Computed values

At the r²SCAN level, cubic Y2O3 in #206 (bixbyite-type, [110] tensile loading, all other stress components relaxed) shows a bond distance r_Y–O (bond with the largest elongation, ε_tensile = 12.5%) of 2.500 angstrom, a bond distance r_Y–O (bond with the largest elongation, ε_tensile = 15%) of 2.593 angstrom, a bond distance r_Y–O (bond with the largest elongation, ε_tensile = 17.5%) of 2.784 angstrom and a bond distance r_Y–O (bond with the largest elongation, ε_tensile = 20%) of 2.999 angstrom.